Calculated properties

diamond cubic Si (Fd-3m), In on Si's site next to In on Si's site, charge -1, spin 1/2, about D3d symmetry, nucleus: Si with 4 Si at 2.33 to 2.36 Å, 3.92 Å from the atom with the most spin, mean of 12 alike
functional: HSE06
Voronoi spin population of the atom: 0.000 electrons